crystal & symmetry & system & theory & B K-edge energy at the first inflection point (full core hole) [eV] & position of the first B K-edge XANES peak (full core hole) [eV] & full-core-hole (FCH) B 1s photoabsorption cross section at the lowest-energy peak [Mb] & B K-edge XANES main peak position with a full core hole [eV] \\
\hline
tetragonal Ta$_{2}$B (ditantalum boride) & #140 & element: B, hole: whole & r2SCAN, with a whole hole & 187.8 & 195.5 & 3.677 & 195.5 \\